clean amorphous InGaZnO₄, O atom (bonded to C, and to Zn of the surface) of intact adsorbed HCOOH, adsorption density 0.86 nm⁻² | HSE06 ΔSCF on r2SCAN+rVV10 geometries (remark: not checked against measurements; one small patch, and a learned potential made the glass; at best metastable, as a reacted form is lower; less sure, as electrons probably drifted into a level that the hole pulls down) | O 1s binding energy shift relative to O bonded to C in gas-phase HCOOH 0.13 eV